Computed values

| Crystal | Symmetry | System | lab value | Theory | Result |
|---|---|---|---|---|---|
| S3 Se1 V1 W1 | P3m1 | Br-on-Se substitution (Br_Se), 1/4 substitution | - | PBE+D3(BJ) | unit-cell edge length a 3.174 Å; cell length c 12.13 Å; mean distance between the dopant and its 3 nearest neighbours 2.539 Å; volumetric strain based on volume per atom 0.053 % |
| indium aluminum nitride In5AlN6 | R3 | - | - | PBE | unit-cell edge length a 6.065 Å; cell length c 16.97 Å |
| trigonal Ge2Sb2Te5 | - | - | a = 4.2, c = 17.2 Å (stable trigonal, electron diffraction) | rVV10 | unit-cell edge length a 4.351 Å; cell length c 17.35 Å |
| Ga2NP | R3m | - | - | PBEsol | unit-cell edge length a 3.509 Å; cell length c 17.48 Å |
| Ge1 O4 Pb1 | Cmmm | - | - | PBE | unit-cell edge length a 6.707 Å; b 6.851 Å; cell length c 3.178 Å |
| ordered Ga0.5Al0.5As | P3m1 | Ge-on-Al substitution (Ge_Al) (site 2 of 3), Ge doping level: 8.33% | - | r2SCAN | unit-cell edge length a 4.007 Å; cell length c 19.78 Å; mean distance between the dopant and its 4 nearest neighbours 2.521 Å; volumetric strain based on volume per atom 0.382 % |
| gallium aluminum arsenide Ga2AlAs3 | Imm2 | - | - | PBE | unit-cell edge length a 4.071 Å; b 12.21 Å; cell length c 5.755 Å |
| lanthanum yttrium niobium oxide LaYNb2O8 | C2 | - | - | PBE | unit-cell edge length a 7.349 Å; b 11.39 Å; cell length c 5.232 Å |